Ba2AgCu intermetallic in P21/m, (010) surface, 6.9 Å thick film / HSE06 / E_vac − E_F: 2.45 eV
Ti2FeIn intermetallic, slab model of the (110) surface, ~8 Å thick, indexed on the ordered crystal's axes, outermost In replaced by Ga / SCAN+rVV10 / E_vac − E_F: 4.47 eV
TaMo2CN2 in P-6m2, (11-20) surface, 5.8 Å thick film / HISS / E_vac − E_F: 4.49 eV
TiV3C2P2 in P3m1, (11-20) surface, 7.6 Å thick film / HSE06 / E_vac − E_F: 4.41 eV
BaRh2Zn intermetallic in R3m, (11-20) surface, 6.6 Å thick film / r2SCAN / E_vac − E_F: 3.11 eV
Hf5N4 in R-3m, (10-11) surface, 11.0 Å film / PBEsol / E_vac − E_F: 3.95 eV
Zr2TaSe6 in C2/m, sheet, 2 layers / r2SCAN+D3(BJ) / E_vac − E_F: 5.07 eV
Ag2CuIn4 intermetallic in C2/m, (001) surface, 10.5 Å thick film / r2SCAN+SOC / E_vac − E_F: 4.02 eV
Ti3WIr2, (110) film, about 9 Å thick ({110} on the underlying cubic axes), with Ni for the outermost Ir / HSE06 / E_vac − E_F: 4.35 eV
MgGa intermetallic in P-6m2, (11-20) surface, 4.7 Å thick film / r2SCAN / E_vac − E_F: 3.93 eV
Mn3P, (001) film, about 9 Å thick, with Cr for the outermost Mn / PBEsol (remark: doubtful) / E_vac − E_F: 4.56 eV
barium strontium rhodium oxide (BaSr2RhO5) in Immm, (010) surface, 11.9 Å thick film / PBEsol / E_vac − E_F: 3.95 eV
Nb8Ni intermetallic in I4/mmm, (100) surface, 19.1 Å thick film / HSE06 / E_vac − E_F: 3.57 eV
MgHf4N5 in I4/m, (100) surface, 10.6 Å film / HSE06 / E_vac − E_F: 2.35 eV
rubidium manganese copper telluride (Rb2MnCu2Te4), slab model of the (110) surface, ~8 Å thick, indexed on the ordered crystal's axes, outermost Te replaced by S / LDA / E_vac − E_F: 4.17 eV
MgAgCu intermetallic in P4/nmm, (100) surface, 7.6 Å thick film / PBEsol / E_vac − E_F: 3.97 eV
La4Sc, (110) film, about 8 Å thick ({100} on the underlying cubic axes), with Gd for the outermost La / HSE06 / E_vac − E_F: 3.22 eV
NbCoSi in P4/nmm, (001) surface, 12.3 Å film / PBEsol / E_vac − E_F: 3.43 eV
TaNbIn intermetallic in I4mm, (100) surface, 3.5 Å thick film / N12 / E_vac − E_F: 3.32 eV
Sr4Ca3Au2 in C2/m, (010) surface, 6.2 Å film / HSE06 / E_vac − E_F: 2.68 eV
HfMo2N3 in P6322, (10-10) surface, 8.7 Å film / WC (remark: doubtful: the differences between the cells may be largely numerical noise or rounding) / E_vac − E_F: 3.17 eV
Mg2La3In intermetallic in P4/mmm, (110) surface, 5.5 Å thick film / r2SCAN / E_vac − E_F: 3.36 eV
Ga3NAsSb in Imm2, (100) surface, 7.5 Å film / r2SCAN / E_vac − E_F: 4.55 eV
Pd2Au3In8 intermetallic in Cmmm, (010) surface, 13.0 Å thick film / r2SCAN / E_vac − E_F: 4.36 eV